- hydroxylated monoclinic ZrO2(-111), with 4.5 bridging OH per nm², carrying the product of Mo(CO)6 → Mo(CO)5* + CO, H2 adsorbed, 1.33 nm² cell, gas at 10 Pa: transition-state theory on ωB97M-V//r²SCAN+rVV10 (remark: not checked against measurements) log10 of the fractional coverage of physisorbed or chemisorbed intact molecules in equilibrium with the gas at 250 °C, not counting reactions -7.7
- amorphous Al2O3 surface with an OH density of 7.2 nm⁻², MoCl5 adsorbed on a full inhibitor layer of ethanethiol (bound by EtSH + OH* → C2H5S* + H2O; 4.5 per nm²), surface cell area 1.11 nm², p = 10 Pa: transition-state theory on r²SCAN+rVV10 (remark: not checked against measurements; one patch of a glass that a learned potential made; the slab has a lower form; with estimated vibrations) log10 of the fractional coverage of physisorbed or chemisorbed intact molecules in equilibrium with the gas at 400 °C, not counting reactions -7.2
- bare W(110), benzoic acid adsorbed, 1.13 nm² cell, gas at 10 Pa: transition-state theory on rev-vdW-DF2//r²SCAN+rVV10 (remark: this method missed its lab check on desorption) log10 of the fractional coverage of physisorbed or chemisorbed intact molecules in equilibrium with the gas at 250 °C, not counting reactions 0.0
- dimerized Si(100)-(2×1) surface saturated with one H atom per dimer atom, dicarbonyl(methylcyclopentadienyl)(nitrosyl)molybdenum adsorbed, surface cell area 1.18 nm², p = 10 Pa: transition-state theory on HSE06-D3(BJ)//r²SCAN+rVV10 (remark: not checked against measurements) log10 of the fractional coverage of physisorbed or chemisorbed intact molecules in equilibrium with the gas at 250 °C, not counting reactions -7.9
- pristine (100) surface of TiN, (2,4-dimethylpentadienyl)(ethylcyclopentadienyl)ruthenium adsorbed on a full inhibitor layer of butanal (bound by butanal → C4H7O* + ½ H2; 5.6 per nm²), less one molecule per cell,, surface cell area 1.78 nm², p = 10 Pa: transition-state theory on rev-vdW-DF2//r²SCAN+rVV10 (remark: not checked against measurements; with estimated vibrations) log10 of the fractional coverage of physisorbed or chemisorbed intact molecules in equilibrium with the gas at 250 °C, not counting reactions -10.3
- amorphous Ta2O5 surface with an OH density of 4.7 nm⁻², H2 adsorbed on a full inhibitor layer of butylphosphonic acid (bound by BuPO3H2 + OH* → PC4H10O3* + H2O; 4.7 per nm²), surface cell area 1.27 nm², p = 10 Pa: transition-state theory on optB88-vdW//r²SCAN+rVV10 (remark: r2SCAN+rVV10 missed its lab check on layers' densities and losses; one patch of a glass that a learned potential made; the reference surface relaxed to a lower form; the slab has a lower form) log10 of the fractional coverage of physisorbed or chemisorbed intact molecules in equilibrium with the gas at 250 °C, not counting reactions -7.2
- bare Cu(111), 1,3-diisopropylimidazol-2-ylidene adsorbed, 1.48 nm² cell, gas at 10 Pa: transition-state theory on optB88-vdW//r²SCAN+rVV10 (remark: not checked against measurements) log10 of the fractional coverage of physisorbed or chemisorbed intact molecules in equilibrium with the gas at 250 °C, not counting reactions 0.0
- bare cubic TaN(100), distorted, methoxo(methyl)bis(methylcyclopentadienyl)hafnium adsorbed, surface cell area 1.54 nm², p = 10 Pa: transition-state theory on optB88-vdW//r²SCAN+rVV10 (remark: not checked against measurements; a structure isn't fully relaxed; its electronic state is in doubt; the ideal slab's distortion is peculiar to this cell) log10 of the fractional coverage of physisorbed or chemisorbed intact molecules in equilibrium with the gas at 250 °C, not counting reactions 0.0
- amorphous SiO2 surface with an OH density of 4.1 nm⁻², tricarbonyl(trimethylenemethane)ruthenium adsorbed on a full inhibitor layer of tris(dimethylamino)(methyl)silane (bound by SiMe(NMe2)3 + H* → SiC5H15N2* + C2H7N; 1.4 per nm²), less one molecule per cell,, surface cell area 1.45 nm², p = 10 Pa: transition-state theory on ωB97M-V//r²SCAN+rVV10 (remark: not checked against measurements; one patch of a glass that a learned potential made; the slab has a lower form; with estimated vibrations) log10 of the fractional coverage of physisorbed or chemisorbed intact molecules in equilibrium with the gas at 250 °C, not counting reactions -6.3
- amorphous Si3N4 with 4.3 NH2 and 4.3 NH per nm², MoCl5 adsorbed on a full inhibitor layer of HCOOH (bound by HCOOH + NH2* → CHO2* + NH3; 4.3 per nm²), less one molecule per cell,, 1.16 nm² cell, gas at 10 Pa: transition-state theory on HSE06-D3(BJ)//r²SCAN+rVV10 (remark: not checked against measurements; one patch of a glass that a learned potential made; the slab has a lower form; with estimated vibrations) log10 of the fractional coverage of physisorbed or chemisorbed intact molecules in equilibrium with the gas at 400 °C, not counting reactions -3.4
- clean Mo(110) surface, MoCl5 adsorbed on a full inhibitor layer of diethyl disulfide (bound by Et2S2 → 2 C2H5S*; 2.6 per nm²), surface cell area 1.54 nm², p = 10 Pa: transition-state theory on optB88-vdW//r²SCAN+rVV10 (remark: not checked against measurements; the adsorbed precursor is ionized, so this holds only at about one per cell; with estimated vibrations) log10 of the fractional coverage of physisorbed or chemisorbed intact molecules in equilibrium with the gas at 400 °C, not counting reactions 0.0
- clean Ru(0001) surface, bis(ethylcyclopentadienyl)ruthenium adsorbed on a full inhibitor layer of (dimethylamino)trimethylsilane (bound by SiMe3(NMe2) → SiC5H14N* + ½ H2; 1.9 per nm²), less one molecule per cell,, surface cell area 1.57 nm², p = 10 Pa: transition-state theory on r²SCAN+rVV10 (remark: not checked against measurements; with estimated vibrations) log10 of the fractional coverage of physisorbed or chemisorbed intact molecules in equilibrium with the gas at 250 °C, not counting reactions -2.7
- clean NiSi(010) (Pnma setting, b the shortest axis), MoCl5 adsorbed on a full inhibitor layer of aniline (bound by aniline → C6H6N* + H*; 2.7 per nm²), less one molecule per cell,, surface cell area 1.13 nm², p = 10 Pa: transition-state theory on optB88-vdW//r²SCAN+rVV10 (remark: not checked against measurements; the slab has a lower form; with estimated vibrations) log10 of the fractional coverage of physisorbed or chemisorbed intact molecules in equilibrium with the gas at 400 °C, not counting reactions 0.0
- clean Co(0001) surface, tetrakis(dimethylamido)molybdenum adsorbed, surface cell area 0.84 nm², p = 10 Pa: transition-state theory on r²SCAN+rVV10 (remark: crowded by its periodic images) log10 of the fractional coverage of physisorbed or chemisorbed intact molecules in equilibrium with the gas at 250 °C, not counting reactions 0.0
- amorphous HfO2 surface with an OH density of 6.7 nm⁻², trimethoxy(phenyl)silane adsorbed, surface cell area 1.19 nm², p = 10 Pa: transition-state theory on ωB97M-V//r²SCAN+rVV10 (remark: not checked against measurements; includes a surface proton's move; one patch of a glass that a learned potential made) log10 of the fractional coverage of physisorbed or chemisorbed intact molecules in equilibrium with the gas at 250 °C, not counting reactions -2.0
- amorphous MoO3 with 4.1 OH per nm² (a model of molybdenum's native oxide), trimethoxy(propyl)silane adsorbed, 1.46 nm² cell, gas at 10 Pa: transition-state theory on ωB97M-V//r²SCAN+rVV10 (remark: not checked against measurements; one patch of a glass that a learned potential made) log10 of the fractional coverage of physisorbed or chemisorbed intact molecules in equilibrium with the gas at 250 °C, not counting reactions -6.3
- dimerized Ge(100)-(2×1) surface saturated with one H atom per dimer atom, GeH4 adsorbed, surface cell area 1.28 nm², p = 10 Pa: transition-state theory on optB88-vdW//r²SCAN+rVV10 (remark: not checked against measurements) log10 of the fractional coverage of physisorbed or chemisorbed intact molecules in equilibrium with the gas at 250 °C, not counting reactions -8.1
- clean Pt(111) surface, MoO2Cl2 adsorbed on a full inhibitor layer of ethanol (bound by EtOH → C2H5O* + ½ H2; 4.2 per nm²), less one molecule per cell,, surface cell area 1.67 nm², p = 10 Pa: transition-state theory on r²SCAN+rVV10 (remark: not checked against measurements; with estimated vibrations) log10 of the fractional coverage of physisorbed or chemisorbed intact molecules in equilibrium with the gas at 400 °C, not counting reactions -5.4